Calculated properties

According to r2SCAN+rVV10, dicobalt hexacarbonyl tert-butylacetylene adsorbed on bare TiN(100) (1.16 nm² cell) (remark: the adsorbed molecule has a nearly broken bond) has a shortest distance from the molecule's O to the surface's Ti of 2.23 Å, a shortest distance from the molecule's Co to the surface's Ti of 2.92 Å, a Δd/d0 of the molecule's most elongated Co-Co bond upon adsorption of 29 % and a net Bader charge of the adsorbed molecule of -1.64 e.